Formula, Space group, System, Theory, Remark, Result
amorphous In-Ga-Zn-O (In:Ga:Zn = 2:1:3), -, "defect-free, quenched sample 4", HSE06 ΔSCF on r2SCAN geometries, such values missed their lab check; a learned potential made the glass, change in mean BE(O 1s) − mean BE(In 3d) vs. crystalline In2O3 -0.10 eV; average O 1s − Ga 2p core-level binding energy difference minus that of crystalline β-Ga2O3 -0.56 eV; change in mean BE(O 1s) − mean BE(Zn 2p) vs. crystalline ZnO -0.45 eV
amorphous In-Zn-O with In:Zn = 1:5, -, "H atom (of a hydroxyl; nearest O at 1.022 and 1.56 Å; its O has Zn at 1.99 Å (which has 4 O), Zn at 2.07 Å (4 O), In at 2.17 Å (5 O)) at interstitial H (charge +1; as a hydroxyl; nearest metals Zn at 2.4 Å, Zn at 2.5 Å, Zn at 2.5 Å, Zn at 2.6 Å and In at 2.7 Å)", DFT-r2SCAN, "such values missed their lab check, which had only other elements; a learned potential made the glass", ²H QCC (C_Q) 0.147 MHz; electric field gradient asymmetry parameter 0.05
alpha-Al2O3, R-3c, "C on O's site next to Ga on Al's site, charge 0, spin 1, about C1 symmetry, nucleus: Al with 5 O at 1.83 to 2.06 Å and 1 C at 2.08 Å, 2.08 Å from the atom with the most spin", DFT-HSE06, the isotropic part lacks core polarization, ²⁷Al Fermi contact coupling A_iso 33.1 MHz; axial part b of the aluminum-27 hyperfine interaction (A∥ = A_iso + 2b) 6.01 MHz
HfO2/GaAs(110) interface with a nearby oxygen vacancy, -, "0.8 Å into the amorphous HfO2 from interface 1, the upper (110) face of GaAs against HfO2, at a site bonded to 1 Ga + 2 Hf", HISS, one site in one model; a metastable level in HSE06; the glass itself may hold the carrier; not converged with the cell's size; the same calculation in HSE06 missed its lab check, Fermi level position above the GaAs VBM where the stable charge state changes between 0 and -1 1.43 eV
fluorine interstitial in the subsurface region of Rh(110), -, "1.6 F atoms/nm², most stable site 2.15 to 4.3 Å deep", rev-vdW-DF2, -, maximal displacement magnitude among host atoms 0.66 Å; elastic strain energy stored in the host lattice 2.91 eV
Al3Hf, I4/mmm, "isolated [100] nanowire with a diameter of 1.15 nm, made, D022 structure, 24 atoms per repeat, as Al18Hf6, 300 K, current along the wire, by projection on atomic spheres", DFT-r2SCAN, partly reconstructed from the ideal cut, G_undercoordinated/G_total (ballistic) 77.0 %
gas-phase oxidative addition RhCp + PH3 → RhH(PH2)Cp, -, -, ωB97M-V//ωB97X-D3(BJ), this method missed its lab check on transition metals' reaction enthalpies, 298 K reaction enthalpy -157.3 kJ mol⁻¹; molar Gibbs energy change on reaction at 100 °C and a pressure of 1 bar -101.3 kJ mol⁻¹; molar Gibbs energy change on reaction at 200 °C and a pressure of 1 bar -85.8 kJ mol⁻¹; molar Gibbs energy change on reaction at 300 °C and a pressure of 1 bar -70.3 kJ mol⁻¹; molar Gibbs energy change on reaction at 400 °C and a pressure of 1 bar -55.0 kJ mol⁻¹
elementary step CH3CH2OH* → CH3CH2O* + H* on CO-covered Ru(0001) with 9.8 preadsorbed CO per nm², -, 1.02 nm² cell, rev-vdW-DF2, "this method missed its lab check on clean surfaces' barriers; the barrier may be too high, as the path starts above the reactants' lowest state", activation barrier relative to the adsorbed reactant 1.08 eV; reverse activation barrier from the separately adsorbed products 1.40 eV; ΔETS relative to the clean surface (gas-phase reference for both) 0.10 eV
amorphous In-Zn-O with In:Zn = 5:1, -, "O atom (neighbours In at 2.13 Å (which has 5 O), In at 2.14 Å (5 O), In at 2.25 Å (6 O), In at 2.37 Å (6 O)), defect-free, quenched sample 1, rearranged to a lower form, 1 eV broadening, energy scale calibrated to ZnO's measured peak", r2SCAN with a full core hole, such values missed their lab check; a learned potential made the glass, "oxygen K-edge photoabsorption onset (defined by σ reaching 0.25 Mb) 531.62 eV; E_centroid (O K-edge XAS, 528–548 eV) 537.89 eV; energy position of peak 1 of 2 in the O K-edge X-ray absorption near-edge structure 533.6 eV; O K-edge XAS peak position (peak 2 of 2) 537.8 eV"
the gas-phase oxidative addition IrH(PF3)3 + H2O → IrH2(OH)(PF3)3, -, -, ωB97M-V//ωB97X-D3(BJ), this method missed its lab check on transition metals' reaction enthalpies, 298 K reaction enthalpy -22.9 kJ mol⁻¹; molar Gibbs energy change on reaction at 100 °C and a pressure of 1 bar 37.6 kJ mol⁻¹; molar Gibbs energy change on reaction at 200 °C and a pressure of 1 bar 54.0 kJ mol⁻¹; molar Gibbs energy change on reaction at 300 °C and a pressure of 1 bar 70.2 kJ mol⁻¹; molar Gibbs energy change on reaction at 400 °C and a pressure of 1 bar 86.3 kJ mol⁻¹
amorphous InGaZnO4 capped with amorphous SiO2 (model no. 2), -, O atom (bonded to 2 Si at 1.61 to 1.65 Å with an angle of 142°; 2.7 Å from the defect's centre; 1.0 Å into the amorphous SiO2 from the interface) at an O vacancy with added N (charge 0; spin moment 1 μB; 1.8 Å into the amorphous SiO2 from the interface) in a stack, HSE06 ΔSCF, atoms' shifts narrowly missed their lab check; one small model of the interface; the mean of any spin-split line, O 1s binding energy shift with respect to the same atom without the defect -0.01 eV
bare (100)-oriented MgO surface, -, "ordered monolayer of the carboxylic acid C5H10O2 (R-COOH → RCOO* + H*, R = butyl, H* on a surface anion), 4.55 molecules per nm², 2 per cell", rev-vdW-DF2, this kind of calculation missed its lab check; such changes were mostly too negative, "work function shift relative to the uncoated surface, from the vacuum potential step in the absence of band bending 0.79 eV"
amorphous In2O3 (a-In2O3), -, "In atom (bonded to 6 O; 3.54 Å from the defect) at an O vacancy (charge 0; the missing O was bonded to 4 In; nearest metals In at 1.8 Å, In at 1.9 Å, In at 2.2 Å, In at 2.9 Å and In at 3.5 Å)", LAK on r2SCAN geometries, "such values missed their lab check, which had only other elements; a learned potential made the glass; it may ionize in a larger cell", ¹¹⁵In quadrupolar coupling constant C_Q 278 MHz
α-cristobalite SiO2(101) with 4.9 single silanols per nm², -, "band of the O-H stretch of hydrogen-bonded OH bonded to Si (one mode per cell) at the reacting site after the step O-HfCl3* + MeNH2 → O-HfCl2(NHMe)* + HCl (earlier: HfCl4 binds at O-H and loses Cl as HCl), 1.6 nm² cell", r2SCAN+rVV10, not checked against measurements; the product may have lower forms, IR intensity per cell with the field normal to the surface 300 km/mol
interstitial H near the interface of Hf0.5Zr0.5O2/SiO2 on Si(001), -, "0.7 Å into the amorphous SiO2 from interface 1, the upper (001) face of Si against SiO2, bonded to 2 Si at charge +1, bonded to 1 Si at charge -1", DFT-HSE06, one site in one model; shallow levels aren't counted; its depth differs with its charge, equilibrium charge state at EF = E_VBM of Si 1 e; charge state of lowest formation energy at the Si conduction band minimum -1 e
wurtzite cadmium(II) selenide, P6_3mc, Au replacing Cd, DFT-HSE06, -, "no-phonon line energy for electron trapping by the defect in charge state 0 0.89 eV; structural relaxation energy after a defect of charge 0 captures an electron 0.20 eV; ⟨ħω⟩ (e⁻ capture, initial q = 0) 19 meV; lower limit on the Huang–Rhys factor for electron capture by a center of charge 0 10.3; classical energy barrier to non-radiative electron capture by the defect in charge state 0 0.60 eV; luminescence peak if a centre of charge 0 captures an electron radiatively 0.69 eV"